{"compound": "HfTiZrS3Se3", "space_group": "R3", "method": "HSE06+D3", "energy of mixing from Hf2ZrS3Se3 and Ti2ZrS3Se3 in the R3 structure [meV/atom]": 6.992}